YScAlN$_{3}$ (No. 44)
functional: B3LYP
remark: doubtful: the step to a band edge, which was taken from another method's bands, may not hold here
calculated E$_{g}$: 2.04 eV

Ga$_{2}$AlP$_{2}$As (No. 156)
functional: GW (G0W0 from PBE)
calculated E$_{g}$: 1.90 eV

SiGe (No. 156), +1% uniaxial strain along [0001]
functional: GW (G0W0 from PBE)
calculated E$_{g}$: 0.82 eV
observed: Si0.5Ge0.5 (alloy, amorphous): optical gap = 1.45 eV (film, hydrogenated a-Si,Ge:H, about 50 at.% Ge, glow discharge, Tauc plot)

BiSbI$_{6}$, two-dimensional (2D) nanosheet
functional: DFT-r2SCAN
calculated E$_{g}$: 2.60 eV